compound  symmetry  case  functional  electron affinity [eV]
ZnHfN$_{2}$  I$\bar{4}$2d  (110) surface plane, 5.0 Å thick film  r2SCAN  2.48
BaNbRhO$_{6}$  P312  (11$\bar{2}$0) surface plane, 10.5 Å thick film  r2SCAN  5.57
LaCu2F6  C2/m  (110) surface, 3.7 Å film  HSE06  4.28
CsRbPb2Bi2  Imm2  (010) surface, 10.5 Å film  HSE06  2.82
InRhBr$_{6}$  C2  2D sheet, thickness of 2 layers  optB86b-vdW  4.83
Pb$_{4}$S$_{3}$Se  Pmmn  (010) surface plane, 9.0 Å thick film  HSE06  3.32
BaCoO2  P3121  (10-10) surface, 6.6 Å film  r2SCAN  2.19
HgBr2  P-3m1  sheet, 4 layers  rev-vdW-DF2  5.54